We ran vdW-DF2 on the (010) surface of La4AuBr5 (C2/m) (6.1 Å film) (remark: doubtful: it includes the strain energy of another functional's geometry) and found that its surface energy σ is 0.56 J/m2.
When SrRhPF (P4/nmm) is calculated with PBEsol+DMFT, the largest screened d-shell local moment in the paramagnetic phase is 0.103 μ_B and the maximum equal-time d-shell moment is 1.149 μ_B.
When TaSiTe (P4/nmm) is calculated with r²SCAN+rVV10, the mean density of states in a window of roughly ±0.4 eV centred on EF is 0.407 states/eV per atom.
We ran DFT-r2SCAN on Nb2NiGe2 (C2/m) and found that its E_f is -0.47 eV/atom.
We ran DFT-PBEsol on a (100)-oriented RuRh2Pt surface (I-4m2) (7.6 Å slab) and found that its mean density of states in a window of roughly ±0.2 eV centred on EF is 1.709 states/eV per atom.
We ran MS1 on a (110)-oriented VWMoRu surface (F-43m) (8.7 Å slab) and found that its WF is 4.75 eV.
When Au substituting for Pt (site 4 of 4) in Pt9CuSn2 (P4/mmm) (1 in 18) is calculated with DFT-PBEsol, the substitution energy E_sub is 0.26 eV.
We ran optB88-vdW on HfPt9Sn2 (P4/mmm) and found that its mean density of states in a window of roughly ±0.4 eV centred on EF is 0.322 states/eV per atom.
When a neutral bismuth vacancy (V_Bi) (6-fold site) in Bi4As3 (R-3m) (28-atom supercell, Bi-rich conditions) is calculated with SevenNet-0 (machine-learned potential), the ΔEf is 0.45 eV.
We ran SevenNet-0+D3(BJ) (machine-learned potential) on In4Ga4Se7Te (Pm) and found that its bulk modulus B0 is 31 GPa.
When Nb13Rh3 (Amm2) is calculated with r²SCAN+SOC, the mean density of states in a window of roughly ±0.4 eV centred on EF is 0.799 states/eV per atom.
When Zn2Ga3Al3 (C2/m) is calculated with DFT-PBEsol, the cell parameter a is 5.676 Å, the unit-cell edge length b is 15.92 Å, the unit cell dimension c is 4.013 Å, the density is 5.432 g/cm3, the average nearest-neighbor distance is 2.792 Å and the average bond length from Al to its 12 closest atoms is 2.843 Å.
We ran PBEsol+DMFT on MoPtNi2 (I-4m2) and found that its largest screened d-shell local moment in the paramagnetic phase is 0.225 μ_B, its maximum equal-time d-shell moment is 1.804 μ_B and its quasi-particle mass in units of the bare band mass is 1.300.
When a sheet of Hf2TaTe6 (C2/m) (2 layers) is calculated with rev-vdW-DF2, the mean density of states in a window of roughly ±0.2 eV centred on EF is 0.459 states/eV per atom.
When a (100)-oriented KCd2F5 surface (Immm) (8.7 Å slab) is calculated with DFT-PBEsol, the ionization potential (IP) is 6.83 eV.
We ran DFT-PBEsol on BaAg2Ge2 (Fmmm) and found that its θD^el is 259.0 K.
We ran PET-OMat-S (machine-learned potential) on CaCo2Si2N (I4/mmm) (remark: without LO-TO splitting) and found that its maximum zone-center phonon frequency (no LO-TO splitting) is 937 cm⁻¹.
When RhTeS2 (R-3m) is calculated with DFT-r2SCAN, the cell parameter a is 3.571 Å, the unit cell dimension c is 23.01 Å, the density is 5.774 g/cm3, the average nearest-neighbor distance is 2.446 Å and the separation of the closest pair of atoms is 2.376 Å.
When a (0001)-oriented ZrCu3 surface (P63/mmc) (6.3 Å slab) is calculated with DFT-HSE06, the calculated band gap Eg is 0.00 eV.
When ScCoCuIn (F-43m) is calculated with DFT-r2SCAN, the mean density of states in a window of roughly ±0.2 eV centred on EF is 0.374 states/eV per atom, the Fermi-surface average of vF is 4.765 10⁵ m/s and the spin polarization near EF is 10.41 %.
We ran SevenNet-l3i5 (machine-learned potential) on Ni3PtPd3Al (C2/c) and found that its atomic volume is 13.7 Å³/atom.
When MgNi2O5 (C2221) is calculated with r²SCAN+rVV10, the max. atomic spin moment ms is 1.009 μ_B.
When a film with its surfaces parallel to the (11-20) planes of YbHg2 (≈10 Å thick, Hg → Ag substitution at the outermost Hg sites) is calculated with DFT-PBEsol (remark: doubtful), the mean density of states in a window of roughly ±0.2 eV centred on EF is 1.401 states/eV per atom.
When a film with its surfaces parallel to the (10-10) planes of RuZn2Si (film thickness ~10 Å, plane indexed on the ordered lattice, Fe replacing the outermost Ru atoms) is calculated with DFT-r2SCAN, the net magnetization is 0.20 Bohr magnetons per atom.
We ran MS-PBEl on a (101)-oriented Ru3ZnSi2 surface (P4/mmm) (11.1 Å slab) (remark: doubtful) and found that its mean density of states in a window of roughly ±0.2 eV centred on EF is 0.615 states/eV per atom.
We ran DFT (LDA) on the (110) surface of Sc4Zr5 (I4/mmm) (6.7 Å film) and found that its WF is 2.66 eV.
We ran DFT-HSE06 on Ti3CS (Cmcm) and found that its mean density of states in a window of roughly ±0.4 eV centred on EF is 0.321 states/eV per atom.
We ran DFT-r2SCAN on HfTi3Mo4N4 (I4mm) and found that its transverse acoustic velocity vT in polycrystalline form is 4.064 km/s and its θD^el is 585.3 K.
We ran revTPSS on a silicon-for-selenium substitution (Si_Se) in rock-salt tin selenide (sublattice concentration 1/16) (remark: doubtful: it includes the strain energy of another functional's geometry) and found that its substitution energy E_sub is 2.02 eV.
We ran PET-OMat-S (machine-learned potential) on CrFe2Pd8 (C2/m) (remark: not the ground state; without LO-TO splitting) and found that its maximum zone-center phonon frequency (no LO-TO splitting) is 209 cm⁻¹.
When the (10-10) surface of MgRh3In2 (P-3m1) (7.7 Å film) is calculated with HISS, the calculated band gap Eg is 0.00 eV.
When Ba2Y4Se3S3 (C2/m) is calculated with DFT-PBEsol, the E_f is -2.02 eV/atom.